First-principles data

Cu substituting for Nb in rock-salt NbC [Fm-3m] (1 in 16) was studied in HSEsol, where its electronic density of states near the Fermi level (within about 0.4 eV) equals 0.316 states/eV per atom. Within HSE06, a neutral missing scandium atom in orthorhombic ScAgZrSe₄ [Imma] (28 atoms per supercell, pure elements as reference) (remark: doubtful: it includes the strain energy of another functional's geometry) is found to have a ΔE_f of 8.08 eV.